- cyclo[CH₂CH₂CH₂CHCHCH] surface species on iridium (111): rev-vdW-DF2 shortest C-Ir distance (adsorbate C, surface Ir) 2.16 Å, maximum C–C bond distance in the adsorbate 1.52 Å
- cyclo[C(CH₂CH₃)CH₂CH₂CH₂CH₂](ads) on IrAl(110), Al/Ir-terminated: rev-vdW-DF2 shortest C-Ir distance (adsorbate C, surface Ir) 2.23 Å, maximum C–C bond distance in the adsorbate 1.55 Å